Computed values

1. Sr₂VWO₆ [Fm-3m]: r2SCAN+U electron density of states mass 1.9 m_e, effective density of conduction states at 300 K 6.6e+19 per cm³, distance to the next conduction band of its spin 0.50 eV, hole mass 2.4 m_e, hole density of states mass 4.3 m_e, effective density of valence states at 300 K 2.2e+20 per cm³
2. TaNb₁₄Ir [Cmmm]: DFT-r2SCAN nearest neighbours (Nb–Ir) 2.80 Å, nearest neighbours (Ta–Nb) 2.81 Å, nearest neighbours (Nb–Nb) 2.82 Å